First-principles data

* HfVWC2 (R3m, #160): PBE cell volume per atom 12.1 Å3/atom